Simulation summary

Formula; System; Theory; Remark; Infrared intensity per cell, sum of the two in-plane polarizations [km/mol]
(101) surface of α-cristobalite SiO2 with 4.9 Q³ silanols/nm²; band of the torsion of OH bonded to Hf (one mode per cell) at the reacting site before the step Hf-O-H* + Zr(NMe2)4 → Hf-O-Zr(NMe2)3* + HNMe2 (earlier: HfCl4 binds at O-H and loses Cl as HCl, then H2O replaces the grafted group's Cl with OH, releasing HCl (three times)), 1.6 nm² surface cell; PBEsol; "not checked against measurements; less sure, as it couples to atoms that were held; rough, from few k-points"; 9.2